Computed values

- O vacancy with added F near the amorphous SiO2/amorphous InGaZnO4 interface, a-InGaZnO4 side of interface 2, d = 3.1 Å: DFT-HSE06 (remark: one site in one model; a lower structure may be missing; not checked against measurements) E_bind (> 0 if bound) relative to interstitial F 5.1 Å into amorphous InGaZnO4, EF at VBM (a-InGaZnO4) 2.41 eV, Eb (positive if bound) vs. interstitial F 5.1 Å into amorphous InGaZnO4, EF at mid-gap of amorphous InGaZnO4 2.41 eV